## amorphous InGaZnO4 of low density (4.75 g/cm³), O atom (bonded to 1 In and 2 Ga; 3.91 Å from the defect) at interstitial H (charge -1; as a hydroxyl; nearest metals Zn at 2.5 Å, In at 2.6 Å, Zn at 2.6 Å, In at 3.0 Å and Zn at 3.0 Å)
HSE06 on r2SCAN geometries results
remark: such values missed their lab check; a learned potential made the glass; it may ionize in a larger cell; metals trap two of the electrons, and in HSE06 such forms are almost never as stable as charge +1
C_Q(¹⁷O): 5.47 MHz